Computed values

compound	symmetry	theory	log-log slope of magnetic moment versus volume	bulk modulus [GPa]
cubic MoCr3N	Pm-3m, No. 221	r²SCAN	3.68	178
SrLaMg2Co	P4/mmm	r²SCAN	3.02	33.0
CaY3Al2	Pmma	r²SCAN	1.12	50.2
tetragonal Sc2FeRh9	P4/mmm, No. 123	r²SCAN	0.73	215
monoclinic Fe6Co	C2/m, No. 12	r²SCAN	0.49	187
orthorhombic Sc8RhSn2	Immm, No. 71	r²SCAN	0.55	73.0
CoRh6Pt	C2/m	r²SCAN	2.00	259
Ti4Mn3Rh	Pmmm	r²SCAN	7.39	129
tetragonal FePd2Pt	P4/mmm, No. 123	r²SCAN	0.27	206
orthorhombic NbCoRhPt	Pmmm, No. 47	r²SCAN	1.67	244
monoclinic V2Pd4Pt3	C2/m, No. 12	r²SCAN	4.52	207
tetragonal Cu2PS4	I-42m, No. 121	r²SCAN	1.42	48.8